Calculated properties

According to DFT-PBEsol, the (001) surface of Ba6Mg2In (Fmmm) (9.1 Å film) (remark: doubtful) has an electronic DOS in a window of about ±0.2 eV centered on the Fermi energy of 1.213 states/eV per atom. At the WC level, a neutral vacancy on the S sublattice (V_S) (next to 3 La) in BaLa2S4 (Cmcm) (28-atom cell, from the pure elements) (remark: doubtful: it includes the strain energy of another functional's geometry) shows an E_form of 4.57 eV. At the DFT (LDA) level, NbNi17 (P-6m2) (far pair) shows an electronic DOS in a window of about ±0.4 eV centered on the Fermi energy of 1.626 states/eV per atom, an electron spin polarization in an energy window around EF of -37.73 %, a net spin magnetisation per cell of 12.05 Bohr magnetons and a largest local spin magnetic moment μ_spin of 0.541 Bohr magnetons. According to DFT-PBEsol, a (10-10) slab of Ca2H3Br (P-3m1) (10.0 Å film) has a conduction band minimum below the vacuum level of 1.36 eV. At the DFT-PBEsol level, Sc6Pd2GaSn3 (I4mm) shows a volume per atom of 19.9 Å³ per atom. According to HSEsol, Hf3NiO (Cmcm) has an electronic DOS in a window of about ±0.4 eV centered on the Fermi energy of 0.464 states/eV per atom. At the AM05 level, a slab cut parallel to the (101) plane of Fe4CoSi (about 11 Å thick (on the ordered crystal's own axes)) shows a vacuum work function of 3.79 eV. At the DFT-PBEsol level, S at the O position (S_O) in scheelite-type GdVO4 (1 in 16) shows a net spin magnetisation per cell of 28 Bohr magnetons and a largest local spin magnetic moment μ_spin of 6.882 Bohr magnetons. At the DFT (LDA) level, the (100) surface of V8Mo (I4/mmm) (8.9 Å film) shows a vacuum work function of 4.01 eV. According to hybrid DFT (HSE06), a neutral vacancy on the Y sublattice (V_Y) in BaYZn2Ge2 (P6_3/mmc) (36-atom cell) has an electronic DOS in a window of about ±0.4 eV centered on the Fermi energy of 0.358 states/eV per atom. According to DFT-PBEsol, a neutral Zn-on-Cd antisite (Zn_Cd) in CdZn2S2Te (P3m1) (24-atom cell, from the pure elements) has an E_form of -0.27 eV. According to HSE03, a (110) slab of Zr4FeCu3 (P4/mmm) (11.3 Å film) has an electronic DOS in a window of about ±0.2 eV centered on the Fermi energy of 0.642 states/eV per atom, an electron spin polarization in an energy window around EF of -7.52 % and a largest local spin magnetic moment μ_spin of 2.424 Bohr magnetons. According to DFT (LDA), Pb8Se3TeS4 (Pm) (remark: doubtful: it includes the strain energy of another functional's geometry) has a ΔE_mix vs. P2/m Pb8Se3Te5 and P2/m Pb8Se3S5 of 14.65 meV per atom. According to PBEsol+D3, Si at the Ga position (Si_Ga) (next to 1 In and 3 Se) in In2GaTeSe2 (P3m1) (16.7% Si) (remark: doubtful) has a net spin magnetisation per cell of 0.249 Bohr magnetons and a largest local spin magnetic moment μ_spin of 0.035 Bohr magnetons. According to DFT (r2SCAN), a (10-10) slab of Mg3RuPd2Sn3 (P-62m) (19.7 Å film) has a mean nearest-neighbour distance of 2.748 Å, a film thickness t from the outermost nuclear positions of 18.15 Å and a shortest nearest-neighbor distance of 2.676 Å. At the DFT-PBEsol level, LiCu2TaSe3S (Cm) shows a bulk modulus B0 of 23 GPa. At the DFT (r2SCAN) level, a neutral vacancy on the Lu sublattice (V_Lu) in KLuW2O8 (C2/c) (48-atom cell) shows an average outward displacement of the defect's nearest neighbors of 0.129 Å and a displacement d_max of the most displaced host atom of 0.350 Å. According to hybrid DFT (HSE06), the (100) surface of MgLaCuGa2 (I-4m2) (6.4 Å film) has an electronic DOS in a window of about ±0.2 eV centered on the Fermi energy of 0.535 states/eV per atom. At the r2SCAN+D3(BJ) level, Y at the Ti position (Y_Ti) in 1T-TiSe2 (1 in 9) shows a lattice parameter a of 3.603 Å, a length of lattice vector c of 6.001 Å, a doped-site bond distance d_avg, averaged over the 6 nearest neighbours of 2.753 Å and a change in average atomic volume of 3.157 %. At the hybrid DFT (HSE06) level, Re substituting for Mg in MgSiO3 post-perovskite (Cmcm) (16.7% Re) shows a lattice parameter a of 2.675 Å, a unit-cell parameter b of 9.386 Å, a length of lattice vector c of 6.711 Å and a change in average atomic volume of 4.162 %. According to DFT (LDA), a (110) slab of Ca2BiF (P2_1/c) (10.6 Å film) has a conduction band minimum below the vacuum level of 3.37 eV. According to r2SCAN+rVV10, a (100) slab of Y3Ni2Si2 (Immm) (4.0 Å film) has a vacuum work function of 3.57 eV. According to PET-OMat-S (machine-learned potential), MgCd3Ir4Rh4Al4 (P-43m) has a Voigt–Reuss–Hill shear modulus of 73.85 GPa, an E_Hill of 194.8 GPa, a frequency of the highest optical mode at Γ in the computed cell of 338.6 cm^-1, a ΔE_mix vs. F-43m MgIrRhAl and F-43m CdIrRhAl of -0.797 meV per atom, a VRH Poisson's ratio of 0.319 and a longitudinal acoustic velocity (polycrystalline average) of 4.945 km s⁻¹. At the hybrid DFT (HSE06) level, S at the At position (S_At) in AgIn2Po3At (P1) (1 in 4) shows a computed width of the largest electronic gap close to EF of 0.533 eV and a computed E_LUMO − E_HOMO of 0.000 eV.